Calculated properties

Compound & Case & Method & Remark & Transition level above valence band of GaAs (-2/-3) [eV] \\
\hline
a Ga vacancy near the interface of Al2O3 on Ga-terminated GaAs(001) & 9.0 Å into the GaAs from interface 2, the lower cation-terminated (001) face of GaAs against Al2O3, at a site bonded to 4 As & HISS & one site in one model; the same calculation in HSE06 missed its lab check & 0.91 \\